Computed values

| Compound | Symmetry | System | Method | Remark | Result |
|---|---|---|---|---|---|
| TaPt4 | C2/m | - | PBEsol | doubtful: it relaxed to a cell whose proportions differ from the given one's by over 8% | near-Fermi-level density of states (DOS, window half-width ≈ 0.4 eV) 0.971 states/eV per atom |
| tetragonal CsK2Br3 | I4/mmm | - | r²SCAN | - | mean atomic volume 41 Å³/atom |
| cubic MgAgBi | F-43m | (110) face, 11.7 Å thin film | HSE06 | doubtful: it includes the strain energy of another functional's geometry | surface energy γ 0.5 J/m² |
| Ag2SnS2Se | Cmc21 | (100) surface, 18.3 Å film | vdW-DF3-opt1 | - | theoretical direct gap Eg,dir 0.560 eV |
| ScPdZn4 | F-43m | - | HSEsol+SOC | - | near-Fermi-level density of states (DOS, window half-width ≈ 0.4 eV) 0.518 states/eV per atom |
| trigonal Cr2PdTe6 | P-31m | 2D sheet, 1L nanosheet | HSE06 | - | vacuum work function 5.4 eV |
| monoclinic Al8P5As3 | Pm | - | HLE17 | - | theoretical band-gap energy 2.5 eV |
| cubic SrAg5 | F-43m | substitutional zirconium on the strontium site (ZrSr), sublattice concentration 1/4 | LAK | - | near-Fermi-level density of states (DOS, window half-width ≈ 0.4 eV) 0.441 states/eV per atom |